Within r2SCAN+D3(BJ), the Y2CuSe (100) surface [Cmcm, #63] (3.9 Å thick film) is found to have a density of states within about 0.2 eV of the Fermi level of 1.023 states/eV per atom.
Within HSEsol, Y_Sm in SmSeO3Cl [Pnma, #62] (1/4 substitution) is found to have a calculated gap between filled and empty levels of 3.736 eV, a net spin moment of the cell of 15 μB and a largest spin moment on one atom of 4.877 μB.
Within SevenNet-l3i5 (machine-learned potential), Sc2Zr2Ag [I4/mmm, #139] is found to have a bulk modulus of 64 GPa.
VRh2Ga [I4/mmm, #139] was studied in r2SCAN, where its density of states within about 0.2 eV of the Fermi level equals 0.615 states/eV per atom, its mean Fermi velocity equals 3.441 10⁵ m/s, its spin polarisation near the Fermi level equals 45.93 % and its largest spin moment on one atom equals 0.876 μB.
Within r2SCAN, MnPd14Au [P4/mmm] is found to have a density of states within about 0.4 eV of the Fermi level of 1.181 states/eV per atom, a spin polarisation near the Fermi level of -22.22 % and a largest spin moment on one atom of 4.322 μB.
Within r2SCAN, Au_Mg in MgZnS2 [P3m1, #156] (1/9 substitution) is found to have a lattice constant a of 3.889 Å, a lattice constant c of 6.436 Å, a mean distance from the doped site to its 4 nearest neighbours of 2.467 Å and a change in volume per atom of -0.044 %.
Within r2SCAN+SOC, the Ti3In (111) surface [Pm-3m, #221] (9.5 Å thick film) is found to have a surface energy of 1.75 J/m2.
the KRhTe2 (10-10) surface [P-3m1, #164] (17.7 Å thick film) was studied in r2SCAN+D3(BJ), where its surface energy equals 0.59 J/m2.